Simulation summary

Crystal	Space group	System	Method	Softest optical mode frequency at q = 0 (negative if unstable) [cm⁻¹]
B2 N1 P1	#187	at 1 GPa	PBE+D3(BJ)	-249.8
wurtzite cadmium selenide	#186	+3% uniaxial strain along [0001]	optB88-vdW	26.66
Cd1 Te4 Zn3	#8	-	GGA-PBEsol	30.96
As1 Cd1 P1 Ti1	#160	-2% biaxial strain in the (0001) plane	PET-MAD-S 1.6 (machine-learned potential)	44.47